Simulation summary

Task: estimate the transition-state theory on CCSD(T)//PBE0-D3(BJ) result for the gas-phase reaction GaH2(NEt2) → GaH + HNEt2 (remark: not checked against measurements).
Answer: log10(k∞/s⁻¹) at 200 °C -13.0, log10(k∞/s⁻¹) at 300 °C -8.4 and log10(k∞/s⁻¹) at 400 °C -5.1

Task: estimate the PBEsol on HSE06 geometries result for Al on Si's site next to interstitial H in α-quartz SiO2 [P3221] (charge +1, spin 1/2, about C1 symmetry, nucleus: O with 2 Si at 1.59 to 1.63 Å, 2.62 Å from the atom with the most spin) (remark: HSE06, which gave the structure, may spread the hole too far).
Answer: isotropic hyperfine parameter a for ¹⁷O -0.37 MHz, oxygen-17 anisotropic hyperfine constant b, defined by A∥ = a + 2b -5.62 MHz, ¹⁷O nuclear quadrupole coupling e²Qq/h -4.88 MHz and spin density integrated over the atom's Voronoi cell 0.033 electrons

Task: estimate the r2SCAN+rVV10 result for the band of the bend of SiH bonded to three Si (4 modes per cell) at the reacting site after the step Si-H* + Si(nPr)Cl3 → Si-Si(nPr)Cl2* + HCl on (2×1)-reconstructed Si(100) surface with each dimer atom capped by a single H (simulation cell of 1.2 nm²) (remark: the product may have lower forms).
Answer: ν̃_harm of the band's lowest-wavenumber component 604 cm^-1 and harmonic frequency ω of the band's highest-frequency mode 640 cm^-1

Task: estimate the r2SCAN+rVV10//rev-vdW-DF2 result for the reaction Ir(cod)* → Ir(cyclo[CCH2CH2CHCHCH2CH2CH])* + H* on Si-terminated IrSi(011) (axes b < a < c) (cod: 1,5-cyclooctadiene) (remark: the same calculation in rev-vdW-DF2 missed its lab check).
Answer: activation energy from the adsorbed reactant 1.36 eV

Task: estimate the r²SCAN result for an H atom (neighbours Zn at 1.71 Å (which has 4 O), Zn at 2.13 Å (4 O); nearest O at 2.48 and 2.51 Å) with the most spin in its sphere at interstitial H (charge 0; as H on metal; nearest metals Zn at 1.7 Å, Zn at 2.1 Å, Zn at 2.5 Å, Zn at 2.8 Å and Zn at 3.1 Å) in amorphous In-Zn oxide (In:Zn = 1:3) (remark: a learned potential made the glass; the structure isn't a minimum in HSE06; this form is never the stable one in HSE06).
Answer: isotropic part of the ¹H hyperfine tensor 783 MHz, ¹H hyperfine interaction along the principal axis of weakest coupling 781 MHz, middle eigenvalue of the ¹H hyperfine matrix (ordered by magnitude) 783 MHz and ¹H HFCC (largest-magnitude principal component) 784 MHz

Q: What does r2SCAN+rVV10 give for a Cu monomer on Ru(0001) (remark: the program warned about an electronic state)?
A: The hcp versus fcc hollow energy difference, hcp minus fcc is -0.047 eV.

Q: What does r2SCAN+rVV10 give for single Ag atom on freestanding 1T-PtS<sub>2</sub> monolayer with one S vacancy in the top S layer (at the site where it settles coming from above)?
A: The Ag Bader charge is 0.35 e, the Hirshfeld-partitioned spin magnetization on Ag is 0.06 Bohr magnetons, the total spin moment M<sub>tot</sub> is 1 Bohr magnetons and the minimum Ag–Pt distance is 2.66 angstrom.

Q: What does r²SCAN give for the 12 O atoms (those within 4 Å of the defect) at an O vacancy holding one H (charge +1; as H on metal; the missing O was bonded to 2 Ga and 2 Zn; nearest metals Zn at 1.6 Å, Zn at 2.2 Å, Ga at 2.3 Å, Ga at 2.6 Å and Ga at 3.5 Å) in a-InGaZnO<sub>4</sub> (cooling rate 3 K/ps) (remark: not checked against measurements; a learned potential made the glass; without the cell's charged background, about 0.2 eV higher per unit of positive charge)?
A: The site-averaged initial-state O 1s CLBE shift relative to the same sites without the defect is -0.03 eV.